- tetragonal Na₂W₂O₅N (P4/mmm): r2SCAN volumetric mass density 7.23 g cm⁻³, energy relative to competing phases 40 meV atom⁻¹, E_coh per atom 5.72 eV atom⁻¹, DOS at EF 0.15 per eV per atom
- monoclinic Ba₃Sr₂Co₂N₄ (P2₁/c): r2SCAN volumetric mass density 4.95 g cm⁻³, energy relative to competing phases 16 meV atom⁻¹, E_coh per atom 4.10 eV atom⁻¹
- Zr7N6H2 (P63/mmc): r2SCAN volumetric mass density 7.01 g cm⁻³, energy relative to competing phases 10 meV atom⁻¹, E_coh per atom 6.56 eV atom⁻¹, DOS at EF 0.12 per eV per atom
- tetragonal TlCuO (I4/mmm): r²SCAN+U volumetric mass density 8.34 g cm⁻³, energy relative to competing phases 35 meV atom⁻¹